First-principles data

When HfZrVRe3 [P6_3mc, #186] (+3% biaxial strain in the (0001) plane) is calculated with PBE, the strain normal to the (0001) plane is -2.937 %.
We ran PBE on BaCd2P2 [P-3m1, #164] (-0.8% biaxial strain in the (0001) plane) and found that its strain normal to the (0001) plane is 0.511 %.